transition-state theory on optB88-vdW//r²SCAN+rVV10 gives GeCl4 adsorbed on model SiOCH: methylated a-SiO2, 2.8 Si-CH3 nm⁻², 1.4 OH nm⁻² (surface cell area 1.45 nm², p = 10 Pa) (remark: not checked against measurements; one patch of a glass that a learned potential made; the slab may have a lower form) a log10 of the equilibrium fractional coverage by the intact molecule, ignoring reactions (250 °C) of -6.7.
ωB97M-V/C-PCM//B3LYP-D4 with no outer waters gives HF binding to [TiF(OH)(H2O)4]²⁺ in water (giving [TiF2(H2O)4]²⁺ + H2O) (remark: not checked against measurements, and ωB97M-V/SMD's mean absolute error on binding constants is 8.1 log units) a log10 of the equilibrium constant at 25 °C of -0.5.
r²SCAN+rVV10 predicts that a free-standing (010) film of 3 cation layers cut from brookite (Pbca) TiO2 (indexed on a 9.2 × 5.4 × 5.1 Å cell, bare) (remark: not checked against measurements; the k-mesh can miss a band edge) has an electron affinity (from the bulk band edge, mean of both faces) of 4.61 eV.
CCSD(T)//ωB97X-D3(BJ) gives the gas-phase dissociation AlH2(OiPr) → AlH(OiPr) + H (remark: not checked against measurements) a bond dissociation energy at 0 K of 3.60 eV.